First-principles data

Formula & Symmetry & System & Method & Remark & Result \\
\hline
ordered Mg$_{0.5}$Zn$_{0.5}$O & R$\bar{3}$m & +2% biaxial strain parallel to (0001), zero out-of-plane strain & CHGNet 0.3.0 (machine-learned potential) & - & strain energy E$_s$ 8.784 meV/atom; average in-plane stress (σ$_{xx}$ + σ$_{yy}$)/2 (tensile > 0) 6.756 GPa \\
Ag1 Li3 & I4/mmm & - & PW91 & - & average DOS within approximately ±0.2 eV of the Fermi level 0.371 states/eV per atom \\
Al1 In2 P2 Sb1 & Imm2 & - & PBEsol & - & longest In bond length in the first coordination shell 2.755 angstrom \\
barium manganate(V) (Ba$_3$Mn$_2$O$_8$) & R$\bar{3}$m & - & PBEsol & - & E$_f$ -2.4 eV atom⁻¹ \\
Cr1 Dy1 Sn1 & Pnma & - & PBE & - & E$_f$ -0.3 eV atom⁻¹ \\
Ba1 Ca1 O1 S1 & Cmcm & - & PBEsol & without LO-TO splitting & highest optical phonon frequency at Γ 578 cm⁻¹ \\
platinum diselenide (PtSe$_2$) & P$\bar{3}$m1 & lattice parameters set to SnSe$_2$ values & MS2 & - & calculated lowest direct band-gap energy E$_{dir}$ 0.833 eV \\
Nb2SSe3 & P-6m2 & +0.5% biaxial strain in the (0001) plane & RPBE & doubtful & average DOS within approximately ±0.4 eV of the Fermi level 0.713 states/eV per atom \\
A15 V$_3$Al & - & non-spin-polarized & PBEsol & - & average DOS within approximately ±0.2 eV of the Fermi level 1.907 states/eV per atom; energy relative to the ferromagnetically initialized configuration 0.39 meV per V atom \\
ordered W$_{0.75}$Mo$_{0.25}$S$_2$ & Pmm2 & - & LDA & - & volume 17 Å3/atom \\
La1 O6 Rb1 Sr1 Te1 & F$\bar{4}$3m & - & PBEsol+D3(BJ) & - & calculated energy gap 3.0 eV \\
aluminum nitride (AlN) & - & -2.4% biaxial strain parallel to (10$\bar{1}$0), zero out-of-plane strain & PBEsol & - & CBM effective mass 0.32 m₀ \\